- Cd₂TeS (P4/mmm, tetragonal): PET-OMat-S (machine-learned potential) formation energy from the elements -0.31 eV per atom
- PbPS3, sheet: PET-OMAD-S (machine-learned potential) formation energy from the elements -0.40 eV per atom
- Ta₃Nb₃C₂P₄ (P3̄m1, trigonal): GGA-PBEsol formation energy from the elements -0.54 eV per atom
- HfTaSi₄ (F222, orthorhombic): optB86b-vdW formation energy from the elements -0.48 eV per atom